DFT results

Task: estimate the LDA result for wurtzite GaN with Zn on 16.7% of the cation sites and Ti on 16.7% of the cation sites ((0001) film at -2% biaxial strain, one quasi-random Ga32Zn8Ti8N48 cell) (remark: not checked against measurements).
Answer: static permittivity perpendicular to c (at fixed strain) 11.36 and static permittivity along c (at fixed strain) 12.96

Task: estimate the r2SCAN result for Zn-Zr co-doped wurtzite GaN with 12.5% Zn and 12.5% Zr on the cation sites (stress-free, one quasi-random Ga36Zn6Zr6N48 cell) (remark: not checked against measurements).
Answer: static permittivity perpendicular to c (at fixed strain) 10.93 and static permittivity along c (at fixed strain) 14.50

Q: What does LDA give for wurtzite-type GaN with gadolinium substituted on 33.3% of the cation sites ((0001) film at 0% biaxial strain, one quasi-random Ga32Gd16N48 cell) (remark: not checked against measurements)?
A: The static permittivity perpendicular to c (at fixed strain) is 12.24 and the static permittivity along c (at fixed strain) is 15.30.

Q: What does r2SCAN give for wurtzite-type AlN with scandium substituted on 41.7% of the cation sites (stress-free, one quasi-random Al28Sc20N48 cell)?
A: The static permittivity perpendicular to c (at fixed strain) is 9.81 and the static permittivity along c (at fixed strain) is 13.86.

Q: What does r2SCAN give for w-AlN with 18.8% Zr and 6.25% compensating vacancies on the cation sublattice (stress-free, one quasi-random Al36Zr9N48 cell)?
A: The static permittivity perpendicular to c (at fixed strain) is 9.62 and the static permittivity along c (at fixed strain) is 16.20.

Task: estimate the LDA result for wurtzite Ga0.75Sc0.25N with Gd on 12.5% of the cation sites (stress-free, one quasi-random Ga30Sc12Gd6N48 cell) (remark: not checked against measurements).
Answer: static permittivity perpendicular to c (at fixed strain) 11.61 and static permittivity along c (at fixed strain) 15.66

Q: What does r²SCAN+rVV10 give for wurtzite-type AlN with gadolinium substituted on 16.7% of the cation sites ((0001) film at -2% biaxial strain, one quasi-random Al40Gd8N48 cell) (remark: not checked against measurements)?
A: The static permittivity perpendicular to c (at fixed strain) is 9.23 and the static permittivity along c (at fixed strain) is 10.95.

Q: What does HSE06 give for wurtzite-type GaN with scandium substituted on 33.3% of the cation sites (stress-free, one quasi-random Ga32Sc16N48 cell) (remark: not checked against measurements)?
A: The static permittivity perpendicular to c (at fixed strain) is 10.28 and the static permittivity along c (at fixed strain) is 12.72.

Task: estimate the r2SCAN result for wurtzite-type AlN with indium substituted on 8.33% of the cation sites ((0001) film at -1% biaxial strain, one quasi-random Al44In4N48 cell) (remark: not checked against measurements).
Answer: static permittivity perpendicular to c (at fixed strain) 7.93 and static permittivity along c (at fixed strain) 9.32

Task: estimate the LDA result for Ga-Lu co-doped wurtzite AlN with 4.17% Ga and 4.17% Lu on the cation sites (stress-free, one quasi-random Al44Ga2Lu2N48 cell).
Answer: static permittivity perpendicular to c (at fixed strain) 8.36 and static permittivity along c (at fixed strain) 9.90

Q: What does PBEsol give for wurtzite-type BeO (stress-free) (remark: not checked against measurements)?
A: The static permittivity perpendicular to c (at fixed strain) is 6.85, the static permittivity along c (at fixed strain) is 7.66, the optical permittivity perpendicular to c is 3.12 and the optical permittivity along c is 3.19.

Q: What does PBEsol give for Zn-Ti co-doped wurtzite AlN with 8.33% Zn and 8.33% Ti on the cation sites (stress-free, one quasi-random Al40Zn4Ti4N48 cell)?
A: The static permittivity perpendicular to c (at fixed strain) is 9.34 and the static permittivity along c (at fixed strain) is 12.30.

Task: estimate the HSE06 result for Zn-Ti co-doped wurtzite GaN with 4.17% Zn and 4.17% Ti on the cation sites (stress-free, one quasi-random Ga44Zn2Ti2N48 cell) (remark: not checked against measurements).
Answer: static permittivity perpendicular to c (at fixed strain) 9.66 and static permittivity along c (at fixed strain) 10.90

Q: What does PBEsol give for wurtzite Al0.75Sc0.25N with Ga on 8.33% of the cation sites ((0001) film at -1% biaxial strain, one quasi-random Al32Sc12Ga4N48 cell) (remark: not checked against measurements)?
A: The static permittivity perpendicular to c (at fixed strain) is 9.63 and the static permittivity along c (at fixed strain) is 12.16.

Q: What does LDA give for wurtzite-type Al$_{0.67}$Sc$_{0.33}$N with lanthanum substituted on 8.33% of the cation sites ((0001) film at -2% biaxial strain, one quasi-random Al28Sc16La4N48 cell) (remark: not checked against measurements)?
A: The static permittivity perpendicular to c (at fixed strain) is 11.82 and the static permittivity along c (at fixed strain) is 15.04.

Task: estimate the HSE06 result for wurtzite GaN with Be on 4.17% of the cation sites and Sn on 4.17% of the cation sites (stress-free, one quasi-random Ga44Be2Sn2N48 cell) (remark: not checked against measurements).
Answer: static permittivity perpendicular to c (at fixed strain) 9.49 and static permittivity along c (at fixed strain) 10.53